r²SCAN gives PbSe$_{2}$Te$_{2}$Zn$_{3}$ (No. 38) an electron effective mass of 0.30 m0.
optPBE-vdW predicts that KPS (No. 11) has a directional harmonic mean hole mass ⟨1/m$_{h}$*⟩⁻¹ of 0.495 m0.
GGA-PBEsol gives BrCl$_{5}$KNaTe (No. 1) a v$_{t}$ (polycrystal) of 1.234 km s⁻¹ and a Debye temperature (elastic) of 130.1 K.
GFN1-xTB (tight binding) predicts that zinc-blende BeSe (F-43m) (-0.8% biaxial strain in the (110) plane) has a cell volume per atom of 17 Å³ per atom.